We ran DFT (LDA) on a lead-on-gallium substitution in ordered Nb3Al0.5Ga0.5 (Pm-3) (on 1 of 4 sublattice sites) and found that its average DOS within approximately ±0.4 eV of the Fermi level is 1.246 states/eV per atom.